{"formula": "CaPt2Sn2", "sg": "#11", "xc": "r2SCAN", "interband contribution to ε2 at 3 eV": 6.3, "interband contribution to ε2 at 5 eV": 6.5}
{"formula": "Y3PdSi3", "sg": "C2/m", "xc": "r2SCAN", "interband contribution to ε2 at 3 eV": 12, "interband contribution to ε2 at 5 eV": 8.8}
{"formula": "hexagonal close-packed europium", "xc": "r2SCAN", "interband contribution to ε2 at 3 eV": 6.9, "interband contribution to ε2 at 5 eV": 2.0}
{"formula": "Ba2ScHfSe6", "sg": "#225", "xc": "r2SCAN+rVV10", "interband contribution to ε2 at 0.5 eV": 4.9, "interband contribution to ε2 at 0.75 eV": 1.1, "interband contribution to ε2 at 1 eV": 0.36, "interband contribution to ε2 at 1.25 eV": 0.14, "interband contribution to ε2 at 1.5 eV": 0.78, "interband contribution to ε2 at 2 eV": 3.5}
{"formula": "Ba2Ni2Au", "sg": "Immm", "xc": "r2SCAN", "interband contribution to ε2 at 3 eV": 9.6, "interband contribution to ε2 at 5 eV": 5.8}
{"formula": "Ti3SnB", "sg": "#221", "xc": "r2SCAN", "interband contribution to ε2 at 3 eV": 16, "interband contribution to ε2 at 5 eV": 13}
{"formula": "ScCuIn2", "sg": "I4/mmm", "xc": "r2SCAN", "interband contribution to ε2 at 3 eV": 12, "interband contribution to ε2 at 5 eV": 7.6}
{"formula": "Zr3RhS", "sg": "Cmcm", "xc": "r2SCAN", "interband contribution to ε2 at 0.5 eV": 52, "interband contribution to ε2 at 0.75 eV": 47, "interband contribution to ε2 at 1 eV": 36, "interband contribution to ε2 at 1.25 eV": 32, "interband contribution to ε2 at 1.5 eV": 29, "interband contribution to ε2 at 2 eV": 20}
{"formula": "Ca6Ni2Cu", "sg": "Immm", "xc": "r2SCAN", "interband contribution to ε2 at 0.5 eV": 70, "interband contribution to ε2 at 0.75 eV": 57, "interband contribution to ε2 at 1 eV": 28, "interband contribution to ε2 at 1.25 eV": 20, "interband contribution to ε2 at 1.5 eV": 17, "interband contribution to ε2 at 2 eV": 9.8}
{"formula": "Ba2AuGaP", "sg": "#11", "xc": "r2SCAN+rVV10", "interband contribution to ε2 at 3 eV": 9.7, "interband contribution to ε2 at 5 eV": 5.9}
{"formula": "Sr2Mg12Ag5", "sg": "#166", "xc": "r2SCAN", "interband contribution to ε2 at 3 eV": 6.0, "interband contribution to ε2 at 5 eV": 1.9}
{"formula": "Ni2FeS4", "sg": "#227", "xc": "r2SCAN", "interband contribution to ε2 at 3 eV": 8.1, "interband contribution to ε2 at 5 eV": 2.9}
{"formula": "BaScIn", "sg": "#129", "xc": "r2SCAN", "interband contribution to ε2 at 3 eV": 9.6, "interband contribution to ε2 at 5 eV": 4.3}
{"formula": "Ca2Ag17", "sg": "#166", "xc": "r2SCAN", "interband contribution to ε2 at 0.5 eV": 78, "interband contribution to ε2 at 0.75 eV": 43, "interband contribution to ε2 at 1 eV": 33, "interband contribution to ε2 at 1.25 eV": 13, "interband contribution to ε2 at 1.5 eV": 7.1, "interband contribution to ε2 at 2 eV": 3.2}
{"formula": "HoPtAs", "sg": "#194", "xc": "r2SCAN", "interband contribution to ε2 at 0.5 eV": 9.4, "interband contribution to ε2 at 0.75 eV": 37, "interband contribution to ε2 at 1 eV": 24, "interband contribution to ε2 at 1.25 eV": 18, "interband contribution to ε2 at 1.5 eV": 20, "interband contribution to ε2 at 2 eV": 14}
{"formula": "Cr2PdC", "sg": "R3m", "xc": "r2SCAN", "interband contribution to ε2 at 3 eV": 17, "interband contribution to ε2 at 5 eV": 8.5}
{"formula": "Sc2Se", "sg": "#63", "xc": "r2SCAN", "interband contribution to ε2 at 3 eV": 7.0, "interband contribution to ε2 at 5 eV": 6.5}
{"formula": "ZrAl2Si", "sg": "#63", "xc": "r2SCAN", "interband contribution to ε2 at 0.5 eV": 23, "interband contribution to ε2 at 0.75 eV": 24, "interband contribution to ε2 at 1 eV": 29, "interband contribution to ε2 at 1.25 eV": 35, "interband contribution to ε2 at 1.5 eV": 48, "interband contribution to ε2 at 2 eV": 43}
{"formula": "Pd7Cu2Zn2", "sg": "C2/m", "xc": "r2SCAN", "interband contribution to ε2 at 3 eV": 12, "interband contribution to ε2 at 5 eV": 5.1}
{"formula": "Zr5CuAl2", "sg": "#55", "xc": "r2SCAN", "interband contribution to ε2 at 0.5 eV": 68, "interband contribution to ε2 at 0.75 eV": 52, "interband contribution to ε2 at 1 eV": 46, "interband contribution to ε2 at 1.25 eV": 32, "interband contribution to ε2 at 1.5 eV": 29, "interband contribution to ε2 at 2 eV": 21}
{"formula": "SrMg4Pt", "sg": "#51", "xc": "r2SCAN", "interband contribution to ε2 at 3 eV": 4.9, "interband contribution to ε2 at 5 eV": 2.8}
{"formula": "Y3In", "sg": "#221", "xc": "r2SCAN", "interband contribution to ε2 at 3 eV": 7.0, "interband contribution to ε2 at 5 eV": 9.1}
{"formula": "Pr2Ru3Ge5", "sg": "#72", "xc": "r2SCAN", "interband contribution to ε2 at 0.5 eV": 44, "interband contribution to ε2 at 0.75 eV": 35, "interband contribution to ε2 at 1 eV": 28, "interband contribution to ε2 at 1.25 eV": 25, "interband contribution to ε2 at 1.5 eV": 18, "interband contribution to ε2 at 2 eV": 18}
{"formula": "Mg2In5Bi", "sg": "#55", "xc": "r2SCAN", "interband contribution to ε2 at 0.5 eV": 231, "interband contribution to ε2 at 0.75 eV": 115, "interband contribution to ε2 at 1 eV": 73, "interband contribution to ε2 at 1.25 eV": 46, "interband contribution to ε2 at 1.5 eV": 32, "interband contribution to ε2 at 2 eV": 20}